First-principles data

HSE06 on r2SCAN+rVV10 geometries predicts that HfS2(P-3m1):Re_Hf 11.1%, 1.7×10²¹ cm⁻³ (layered bulk crystal, periodic neutral dopants, pristine r2SCAN+rVV10 cell, no SOC) (remark: not checked against measurements) has a share of the conduction band edge on Re of 20 % and a spin splitting of the conduction band edge (minority minus majority) of -0.415 eV.
LAK on r2SCAN+rVV10 geometries predicts that 2H-MoTe2 (P63/mmc) with a substitutional Re_Mo density of 4.1×10²⁰ cm⁻³ (3.12% of the Mo sublattice) (no SOC, bulk layered, periodic neutral dopants at the undoped r2SCAN+rVV10 lattice constants, mm2 site) (remark: not checked against measurements; another form is close in energy, and other methods may prefer it) has a share of the conduction band edge on Re of 2.7 % and a spin splitting of the conduction band edge (minority minus majority) of 0.009 eV.